Mg2Co (space group P6222)
functional: DFT-PBEsol
density: 3.581 g/cm³
mean distance to the nearest neighbour: 2.612 Å
lattice constant a: 5.095 Å
lattice constant c: 13.31 Å
mean distance from the Co site to its 10 nearest neighbours: 2.628 Å

AgCdCu (space group Imma)
functional: DFT-PBEsol
density: 9.588 g/cm³
mean distance to the nearest neighbour: 2.660 Å
lattice constant a: 4.945 Å
lattice constant b: 5.529 Å
mean distance from the Cd site to its 16 nearest neighbours: 3.077 Å

Pt (space group Fm3̄m)
functional: DFT-PBEsol
density: 21.57 g/cm³
mean distance to the nearest neighbour: 2.769 Å
lattice constant a: 3.916 Å
mean distance from the Pt site to its 12 nearest neighbours: 2.769 Å
expt.: density = 21.45 g/cm³ (native platinum), a = 3.92 Å (cubic)

Au₂CuGe₃ (space group P3̄m1)
functional: DFT-PBE
density: 9.937 g/cm³
mean distance to the nearest neighbour: 2.624 Å
lattice constant a: 4.011 Å
lattice constant c: 16.20 Å
mean distance from the Ge site to its 6 nearest neighbours: 2.684 Å

cubic BaO₃Ti (space group Pm3̄m), +0.5% [110] uniaxial strain
functional: DFT-PBEsol
density: 6.133 g/cm³
mean distance to the nearest neighbour: 2.154 Å
shortest distance from O to its first shell of neighbours: 1.986 Å
longest distance from O to its first shell of neighbours: 1.993 Å
mean transverse strain: -0.116 %
expt.: unstrained BaO3Ti (cubic, Pm-3m): density = 6.02 g/cm³

MgCr2Se4 (space group Fd-3m)
functional: DFT-PBE
density: 4.741 g/cm³
mean distance to the nearest neighbour: 2.558 Å
lattice constant a: 10.76 Å
mean distance from the Mg site to its 4 nearest neighbours: 2.573 Å

Pt₂Re₂S₇Se (space group P3m1)
functional: PBE+D3(BJ)
density: 8.253 g/cm³
mean distance to the nearest neighbour: 2.421 Å
lattice constant a: 3.310 Å
lattice constant c: 22.61 Å
mean distance from the Pt site to its 6 nearest neighbours: 2.431 Å

Ba₄Sb₃ (space group I4̄3d)
functional: DFT-PBEsol
density: 5.445 g/cm³
mean distance to the nearest neighbour: 3.479 Å
lattice constant a: 10.37 Å
mean distance from the Sb site to its 8 nearest neighbours: 3.592 Å

O₈TiV₃ (space group Pmmm)
functional: DFT-PBE
density: 4.482 g/cm³
mean distance to the nearest neighbour: 1.928 Å

Mg (space group Im3̄m)
functional: DFT-PBEsol
density: 1.799 g/cm³
mean distance to the nearest neighbour: 3.077 Å
lattice constant a: 3.553 Å
mean distance from the Mg site to its 8 nearest neighbours: 3.077 Å
expt.: Mg (P63/mmc): density = 1.738 g/cm³ (near STP)

LaLuAl2O6 (space group P4/mmm)
functional: DFT-r2SCAN
density: 7.470 g/cm³
mean distance to the nearest neighbour: 2.001 Å
lattice constant a: 3.722 Å
lattice constant c: 7.441 Å
mean distance from the Lu site to its 12 nearest neighbours: 2.600 Å

GeIn₃S₇Sb (space group P3m1)
functional: rVV10
density: 4.555 g/cm³
mean distance to the nearest neighbour: 2.655 Å
lattice constant a: 3.898 Å
lattice constant c: 21.14 Å
mean distance from the In site to its 6 nearest neighbours: 2.725 Å

Hf₂O₉Pb₃Sn (space group P4mm)
functional: DFT-PBEsol
density: 9.870 g/cm³
mean distance to the nearest neighbour: 2.137 Å
lattice constant a: 4.103 Å
lattice constant c: 12.40 Å
mean distance from the Hf site to its first shell of neighbours: 2.059 Å

pyrite-type RuS₂, biaxially strained by -0.75% in the (001) plane
functional: DFT-r2SCAN
density: 6.229 g/cm³
mean distance to the nearest neighbour: 2.229 Å
shortest distance from S to its first shell of neighbours: 2.172 Å
longest distance from S to its first shell of neighbours: 2.358 Å
strain normal to the (001) plane: 0.215 %
expt.: unstrained RuS2 (C2 type, Pa-3): density = 6.14 g/cm³

B₂In₂P₃Sb (space group Cmm2)
functional: DFT-PBEsol
density: 5.043 g/cm³
mean distance to the nearest neighbour: 2.160 Å
lattice constant a: 6.492 Å
lattice constant b: 7.505 Å
lattice constant c: 6.298 Å
mean distance from the B site to its 4 nearest neighbours: 2.078 Å

LaLuSe₃ (space group C2/m)
functional: DFT-r2SCAN
density: 6.421 g/cm³
mean distance to the nearest neighbour: 2.794 Å
lattice constant a: 18.83 Å
lattice constant b: 4.305 Å
lattice constant c: 7.630 Å
β of the conventional cell: 112.9 °